Calculated properties

At the DFT-PBEsol level, polar orthorhombic (Pca21) Hf0.25Zr0.75O2 with Ga on 6.25% of the cation sites and compensating vacancies on 1.56% of the O sites (stress-free, one quasi-random Zr23Hf7Ga2O63 cell, uniform polarization reversal with the polar and spacer layers swapping roles) (remark: not checked against measurements) shows a barrier height for polarization switching of 35.3 meV per formula unit, a ΔE(reversed − initial), same dopant site occupancy of 22.0 meV per formula unit and a ferroelectric polarization Ps along c, half of the total reversal 2P_s of 45.2 μC cm⁻².

According to DFT (LDA), orthorhombic Pca2₁ ZrO₂ ((011) film at -1% biaxial strain, uniform polarization reversal through the tetragonal structure) (remark: not checked against measurements) has a barrier height for polarization switching of 37.1 meV per formula unit and a ferroelectric polarization Ps along c, half of the total reversal 2P_s of 58.2 μC cm⁻².